When a sheet of PbFI is calculated with PBE, the lattice parameter a is 4.216 Å, the nearest-neighbor distance averaged over all atoms is 2.855 Å, the thickness between the outermost atoms is 6.258 Å, the shortest I–neighbor distance in the first coordination shell is 3.402 Å and the maximum first-shell bond length around iodine is 3.773 Å.